intermetallic Ho5Tm3Ir2In2 (F-43m) by DFT-r2SCAN -> shear elastic modulus 34 GPa, modulus of elasticity in tension 88 GPa
ruthenium aluminum silicide Ru3Al2Si (Cmmm) by DFT-r2SCAN -> shear elastic modulus 132 GPa, modulus of elasticity in tension 335 GPa